First-principles data

Within DFT-r2SCAN, CaMg2Co in Cmcm is found to have a crystallographic density Dx of 2.857 g/cm3, an avg. NN distance rNN of 2.750 angstrom, a length of lattice vector a of 4.124 angstrom, a cell length b of 10.45 angstrom, a lattice parameter c of 7.968 angstrom and an avg. NN distance at the Co site (9 neighbors) of 2.791 angstrom.